Formula  Symmetry  System  Method  Result  experiment
orthorhombic ordered Mg0.25Cd0.75Se  Amm2  -3% uniaxial deformation along [100]  HSE06@PBE  theoretical smallest direct gap 1.592 eV  -
InGa5SbAs5  P3m1  +2% biaxial strain in the (0001) plane  PET-MAD-S 1.6+D3(BJ) (machine-learned potential)  volume 25.1 Å³ per atom  -
trigonal ordered InP0.5As0.5  P3m1  biaxially strained by +3% in the (0001) plane  GFN1-xTB (tight binding)  lowest optical phonon at the zone centre (negative if imaginary) 20.18 cm⁻¹  -
orthorhombic Co3PtSi8  Pmmm  -  PET-OMat-S (machine-learned potential)  volume 13.7 Å³ per atom  -
Pb2ZrSnO6  P4mm  -  PBE0@PBE  theoretical band gap 4.30 eV  -
cubic GdB12 (gadolinium dodecaboride)  Fm-3m  +2% uniaxial deformation along [110]  PBEsol  density 4.500 g/cm³; mean distance to the nearest neighbour 1.808 Å; shortest distance from B to its first shell of neighbours 1.707 Å; longest distance from B to its first shell of neighbours 1.809 Å; mean transverse strain -0.267 %  unstrained GdB12 (cubic, Fm-3m): density 4.475 g/cm³
LaScS3  Pnma  -  PBEsol  volume 22.0 Å³ per atom  -
trigonal CuAlTe2 (copper aluminum telluride)  P3m1  at 4 GPa  MACE-MPA-0 (machine-learned potential)  lowest optical phonon at the zone centre (negative if imaginary) 34.76 cm⁻¹  -